DFT results

## InAl3P4 (P-43m), La on Al's site, an ordered alloy
DFT-HSE06 results
remark: a charge may not be stable
highest stable charge state: 1 e
lowest value of q among the stable charge states: 0.00 e

## bare Ru(0001) surface, band of the antisymmetric Ru-N stretch of NH2 bonded to two Ru (one mode per cell) at the reacting site before the step NH2* → NH* + H* (earlier: NH2 is adsorbed alone), computational cell 1.0 nm² in area
DFT-PBEsol results
remark: not checked against measurements
integrated IR absorption intensity per cell, polarised along the surface normal: 0.0 km/mol

## pristine Cu(110), ordered monolayer of the carboxylic acid C9H18O2 (R-COOH → RCOO* + ½ H2, R = octyl), grafting density 5.58 molecules/nm², 1 per simulation cell
rev-vdW-DF2 results
remark: not checked against measurements
work function of the bare surface: 4.74 eV

## a single Si adatom on Mo(100)
r²SCAN+rVV10 results
remark: not checked against measurements; the slab's magnetism may be an artefact
E_ads (vs. isolated atom, negative = bound): -6.967 eV

## W(CH₃)₆* + H* -> W(CH₃)₅* + CH₄* on W (110)
RPBE//rev-vdW-DF2 results
remark: this method puts whole depositions too far uphill
surface reaction energy ΔE, each adsorbate in its own cell: -2.66 eV

## a-In–Ga–Zn–O with cation ratio In:Ga:Zn = 3:2:1, O atom (bonded to 4 In and 1 Zn; 3.40 Å from the defect) at an O vacancy (charge 0; the missing O was bonded to 2 In, 1 Ga and 1 Zn; nearest metals Zn at 1.5 Å, Ga at 1.7 Å, In at 2.2 Å, In at 2.7 Å and In at 3.2 Å)
DFT-r2SCAN results
remark: not checked against measurements; a learned potential made the glass; with the core hole its sign may differ
ΔEB(O 1s, initial state) with respect to the pristine-film O average: 0.18 eV
O 1s BE shift (initial state only, same atom, defective minus pristine): -0.01 eV

## parallel bilayer WSi₂N₄, AbBcBbA BcCaCcB → AbBcBbA CaAbAaC sliding, εxx = εyy = -2%, atomic planes listed from the bottom, A/B/C for anions and a/b/c for cations
optB86b-vdW results
remark: not checked against measurements; this method probably binds layers somewhat too strongly
interlayer binding energy: 27.38 meV/Å^2
energy barrier for interlayer sliding: 9.99 meV per unit cell
activation energy per unit area for layer sliding: 1.420 meV/Å^2

## ferroelectric orthorhombic HfO₂, magnesium-for-hafnium substitution, charge -1, spin 1/2, about C1 symmetry, nucleus: O with 3 Hf at 2.05 to 2.14 Å, 2.83 Å from the atom with the most spin
PBEsol on HSE06 geometries results
remark: this charge is never the stable one; the electron may be partly the host's own
¹⁷O isotropic hyperfine coupling constant: -1.07 MHz
A_dip(¹⁷O) (A∥ = A_iso + 2A_dip): -3.60 MHz
nuclear quadrupole coupling constant of ¹⁷O: -1.09 MHz
Voronoi spin population of the atom: 0.021 electrons

## 4H-SiC (P63mc), Hg on Si's site, 4H polytype, charge -1, spin 1/2, on the hexagonal site of Si, about C1 symmetry, nucleus: C with 3 Si at 1.82 to 1.85 Å and 1 Hg at 2.17 Å, 3.51 Å from the atom with the most spin
PBEsol on HSE06 geometries results
isotropic HFCC for ¹³C: 12.8 MHz
¹³C anisotropic hyperfine parameter b (A∥ = a + 2b): 18.1 MHz
Voronoi spin population of the atom: 0.184 electrons

## amorphous In-Zn-O with In:Zn = 1:5, O atom (of a hydroxyl; neighbours Zn at 1.99 Å (which has 4 O), Zn at 2.04 Å (4 O), Zn at 2.07 Å (5 O); H at 0.999 Å; 1.0 Å from the defect) at interstitial H (charge +1; as a hydroxyl; nearest metals Zn at 2.3 Å, Zn at 2.4 Å, Zn at 2.6 Å, Zn at 2.7 Å and Zn at 2.8 Å), broadening width 1 eV, energies corrected to reproduce the experimental peak in ZnO
r²SCAN with a full core hole results
remark: such values missed their lab check; a learned potential made the glass; includes a lasting rearrangement of the glass
X-ray absorption onset E_onset at the O K edge (0.25 Mb criterion): 533.67 eV
centroid energy of the O K-edge absorption spectrum between 528 and 548 eV: 540.04 eV
energy position of peak 1 of 4 in the O K-edge X-ray absorption near-edge structure: 535.9 eV
O K-edge NEXAFS peak energy (2nd peak out of 4): 539.9 eV
energy position of peak 3 of 4 in the O K-edge absorption spectrum: 542.7 eV
4th peak energy in O K-XANES (of 4 peaks): 546.9 eV

## reaction SiH₂(NH₂)₂ + H₂O₂ → SiH(OH)(NH₂)₂ + H₂O in aqueous solution, purely implicit solvation in pure water, undissociated molecules at 1 M
PBE0-D3(BJ)/SMD//B3LYP-D4 results
remark: checked against only a few measurements
reaction free energy at 25 °C: -439.6 kJ/mol

## Cl-adsorbed GaN(101̄0) (θ = 8.1 Cl/nm², initially adsorbate-free surface), reaction Cl(g) → Cl(surface), periodic surface cell, 0.99 nm² in area
rev-vdW-DF2//r²SCAN+rVV10 results
remark: not checked against measurements; a rebuilt layer, which a real surface needn't reach
mean ΔE_rxn from zero up to this coverage: -2.91 eV

## vacant N site near the interface of Si₃N₄ on both polar faces of GaN, 6.0-Å depth in GaN relative to interface 2, (0001̄) (N-polar) GaN face adjoining Si₃N₄, bonded to 4 Ga atoms
DFT-HSE06 results
remark: one site in one model; this method missed its lab check
vertical trap level above EV of GaN, charge state +1 → 0: 3.66 eV
structural relaxation energy after vertical charging, q = +1 to q = 0: 0.70 eV
vertical trap level above EV of GaN, charge state 0 → +1: 2.15 eV
structural relaxation energy after vertical charging, q = 0 to q = +1: 0.81 eV
mass-weighted displacement ΔQ between charge states +1 and 0: 3.2 amu^½ Å

## amorphous In-Zn-O with In:Zn = 1:3, Zn atom (bonded to 4 O; 2.87 Å from the defect) at an O vacancy (charge +2; the missing O was bonded to 1 In and 3 Zn; nearest metals Zn at 2.4 Å, In at 2.4 Å, Zn at 2.5 Å, Zn at 2.7 Å and Zn at 2.9 Å)
HSE06 on r²SCAN geometries results
remark: such values missed their lab check; a learned potential made the glass
C_Q(⁶⁷Zn): 31.3 MHz

## dissociation of adsorbed SiHCl₃ into adsorbed SiHCl₂ and Cl on Ni/Si-terminated NiSi(111) with 7.8 preadsorbed Ni atoms per nm², slab area 1.16 × 10⁻¹⁴ cm² per cell
rev-vdW-DF2 results
remark: not checked against measurements; an adsorbed state may be short-lived; it may split as it lands
surface reaction energy ΔE, each adsorbate in its own cell: -1.10 eV

## Be_W in a-W₂C, averaged over sites
DFT-r2SCAN results
remark: a learned potential made the glass
on-site magnetic moment of Be: 0 Bohr magnetons
distance from Be to its nearest neighbor: 1.93 Å

## β-Ga₂O₃, palladium-for-gallium substitution, charge -1, spin 1, on the Ga site with 6 O at a mean 2.00 Å, about Cs symmetry, nucleus: Ga with 4 O at 1.84 Å, 3.29 Å from the atom with the most spin
r²SCAN on HSE06 geometries results
remark: the isotropic part lacks core polarization; in a test radical the isotropic part was over 25% off the all-electron value
isotropic hf interaction constant a of ⁶⁹Ga: -4.49 MHz
dipolar hyperfine coupling T(⁶⁹Ga) (A∥ = A_iso + 2T): -0.33 MHz

## cubic Y₂O₃, aluminum-for-yttrium substitution complexed with an aluminum-for-yttrium substitution, charge +1, spin 1/2, on the Y site with 6 O at a mean 2.28 Å and the Y site with 6 O at a mean 2.28 Å, about C1 symmetry, nucleus: Y with 6 O at 2.21 to 2.50 Å, 2.5 Å from the atom with the most spin, mean of 2 alike
DFT-HSE06 results
remark: a lower, rearranged state exists
Voronoi spin population of the atom: -0.005 electrons
PAW-sphere s spin population of the atom: -0.001 electrons
p-orbital spin population in the atom's PAW sphere: -0.004 electrons
d contribution to the site's PAW-sphere spin magnetisation: -0.004 electrons

## GaSb (F4̄3m, cubic), constant hydrostatic P = 4 GPa, tension ∥ [100], other σij relaxed, σ and ε referenced to the state under P alone
DFT-r2SCAN results
enthalpy change ΔH at a tensile strain of 1%: 0.6 meV per atom
enthalpy change ΔH at a tensile strain of 2.5%: 3.7 meV per atom
enthalpy change ΔH at a tensile strain of 5%: 14.8 meV per atom
enthalpy change ΔH at a tensile strain of 7.5%: 33.7 meV per atom
enthalpy change ΔH at a tensile strain of 10%: 60.2 meV per atom
enthalpy change ΔH at a tensile strain of 12.5%: 94.1 meV per atom

## the aqueous cleavage of the Si-H bond of Si(SiH3)2F-H (a cluster model of silicon) by NH2O⁻, 3 further explicit waters, etchant at 1 mol/L, associative path
ωB97M-V/C-PCM//B3LYP-D4 results
remark: this method missed its lab check; the change with temperature is unreliable
log10(k_Eyring/s⁻¹) per bond at 80 °C with 1 mol/L etchant: 1.1

## amorphous Ga-Zn-O with Ga:Zn = 2:1, Ga atom (neighbours O at 1.88, 1.93, 1.96 and 2.00 Å; H at 1.72 and 1.91 Å; nearest metal Zn at 2.97 Å; 1.7 Å from the defect) at an O vacancy holding two H (charge 0; as two H on metals; the missing O was bonded to 2 Ga and 1 Zn; nearest metals Ga at 1.7 Å, Zn at 1.8 Å, Ga at 2.1 Å, Ga at 3.0 Å and Ga at 3.3 Å)
r²SCAN ΔSCF results
remark: not checked against measurements; a learned potential made the glass
XPS chemical shift ΔEb of the Ga 2p level relative to its mean in the defect-free film: -0.26 eV

## amorphous form of In₂O₃, O atom (bonded to 3 In; to 4 In without the defect; 2.86 Å from the defect) at an O vacancy holding two H (charge 0; as two H on metals; the missing O was bonded to 4 In; nearest metals In at 2.1 Å, In at 2.2 Å, In at 2.4 Å, In at 2.9 Å and In at 3.9 Å)
LAK on r²SCAN geometries results
remark: such values missed their lab check; a learned potential made the glass
¹⁷O quadrupolar coupling constant C_Q: -2.23 MHz

## a-In–Ga–Zn–O with cation ratio In:Ga:Zn = 2:1:2, In atom (neighbours O at 2.03, 2.07, 2.08 and 2.13 Å; nearest metal In at 3.08 Å; 2.61 Å from the defect) at an O vacancy (charge +2; the missing O was bonded to 1 In and 3 Zn; nearest metals Zn at 1.9 Å, Zn at 2.4 Å, Zn at 2.4 Å, In at 2.6 Å and Zn at 3.1 Å)
r²SCAN ΔSCF results
remark: not checked against measurements; a learned potential made the glass; without the cell's charged background, about 0.2 eV higher per unit of positive charge
XPS chemical shift ΔEb of the In 3d level relative to its mean in the defect-free film: 1.03 eV

## AlN, platinum-for-aluminum substitution, μ_tot(q = 0) = 3 μB, μ_tot(q = -1) = 2 μB
DFT-HSE06 results
remark: such barriers missed their lab check, and real ones can be far lower
electron capture barrier from Marcus theory (initial charge state 0): 1.89 eV
classical hole capture barrier at charge -1 from the configuration coordinate diagram: 2.27 eV
Marcus barrier for valence-band hole capture by the -1 charge state: 2.00 eV

## α-cristobalite SiO2(101) with 4.9 single silanols per nm², reaction O-AlMe(OH)* + H2O → O-Al(OH)2* + CH4 (co-reactant's ligand exchange; following O-H* + AlMe3 → O-AlMe2* + CH4 and then O-AlMe2* + H2O → O-AlMe(OH)* + CH4; the grafted Al is bonded to one O and one OH of the surface), 1.63 nm² cell
transition-state theory on HSE06-D3(BJ)//r²SCAN+rVV10 with a ωB97M-V cluster correction results
remark: r2SCAN+rVV10 missed its lab check on barriers
log10(k/s⁻¹) from the adsorbed state at 400 °C: 2.3

## Ti_Ni in a-Ni₆₀Nb₄₀, averaged over sites
DFT-r2SCAN results
remark: a learned potential made the glass
QTAIM charge of Ti: 1.07 e
Bader volume of Ti: 10.6 Å3
on-site magnetic moment of Ti: 0 Bohr magnetons
distance from Ti to its nearest neighbor: 2.40 Å

## vacancy-compensated Sr-doped Pca2₁ Hf₀.₅Zr₀.₅O₂, Sr on 6.25% of cation sites and vacancies on 3.12% of O sites, epitaxial constraint: polar phase (001), biaxial strain +2%, orientation of lowest energy for this phase, 1 SQS, Hf₁₅Zr₁₅Sr₂O₆₂
DFT-PBEsol results
remark: not checked against measurements
energy relative to the polar orthorhombic Pca2_1 film: -17.2 meV per formula unit

## ordered Hf₀.₅Zr₀.₅O₂ (Pc, monoclinic), gallium-for-hafnium substitution complexed with a fluorine-for-oxygen substitution, polar orthorhombic phase, Hf and Zr in alternate (001) planes, charge +1, spin 1/2, on the O site with 2 Hf and 1 Zr at a mean 2.11 Å, about C1 symmetry, nucleus: Ga with 5 O at 1.89 to 2.05 Å, part of the defect, 2.02 Å from the atom with the most spin
r²SCAN on HSE06 geometries results
remark: a lower, rearranged state exists; the isotropic part lacks core polarization; in a test radical the isotropic part was over 25% off the all-electron value
isotropic hf interaction constant a of ⁶⁹Ga: -75.3 MHz
dipolar hyperfine coupling T(⁶⁹Ga) (A∥ = A_iso + 2T): -1.25 MHz

## Ge, substitutional bismuth complexed with substitutional aluminum, at the measured lattice, charge 0, C3v symmetry, local vibrational mode: the 2nd highest of 2, mainly a stretch of Bi-Al
DFT-r2SCAN results
harmonic wavenumber ν̃: 319 1/cm
harmonic frequency calculated in the 64-atom host supercell with one k-point: 308 1/cm

## Se-doped layered hexagonal Zn₀.₆₇Mg₀.₃₃O, held flat, with Se on 8.33% of anion sites, fully relaxed, single Zn₃₂Mg₁₆O₄₄Se₄ SQS
r²SCAN+rVV10 results
remark: not checked against measurements
a-axis length: 3.512 Å
unit-cell parameter c: 4.488 Å

## Si (Fd-3m), interstitial Ru at the 90° Shockley partial, Burgers vector 1/6⟨112⟩, line along ⟨110⟩, glide plane (111), core structure: glide set, with the single-period reconstruction, one defect per 15.4 Å of line
HSE06 on r²SCAN geometries results
remark: the same calculation in r2SCAN missed its lab check
defect–dislocation binding energy for q = 0, positive for attraction: 1.14 eV

## reaction Ir(C2H4)2(acac)* → Ir(C2H4)(acac)* + C2H4* on Ir(111) precovered with 5.0 C2H5 per nm², 1.61 nm² cell, acac: acetylacetonate
optB88-vdW//rev-vdW-DF2 results
remark: the same calculation in rev-vdW-DF2 missed its lab check on clean surfaces' barriers; DFT didn't follow the whole path; it binds differently on the clean surface; the clean surface's value is doubtful
coverage-induced shift of the transition-state energy from its clean-surface value, both relative to the gas phase: 3.02 eV